Simulation summary

Q: What does r2SCAN give for Y2ScCrS6 (space group P21/c)?
A: The electron effective mass at 3° from c* is 0.98 m0, the electron effective mass along b is 3.4 m0 and the effective electron mass at 3° to the a direction is 6.7 m0.